DFT results

Calculations on thermal ALD of Ru on Ru(10-15) from Ru(acac)2(CO)2, then O2 (doses: 10 Pa for 2 s then 100 Pa for 10 s, with 5 s purges, acac: acetylacetonate) with a mean-field microkinetic model on RPBE//rev-vdW-DF2 (worse than guessing on published processes) (remark: this model missed its lab check; every site acts as a step edge in the model; the precursor already loosens a ligand as it lands; the model has no sink for the precursor's carbon, so any that stays limits growth; saturation is unsure, as dense layers rebuild the surface; etching; that may be false, as this functional puts deposition too far uphill; the outcome rests on a by-product's vapour pressure, which is very unsure; etching may be this functional's error) yield a net Ru GPC at 400 °C of -22000 atoms/nm².